Simulation summary

HSE06 gives Mg2La4TlGaN2 (space group I4/mmm) a heat of formation of -0.79 eV atom⁻¹.
PBEsol gives CsMg2Cd2P3 (cesium magnesium cadmium phosphide) (space group R-3m) an atomic volume of 24.7 Å³/atom.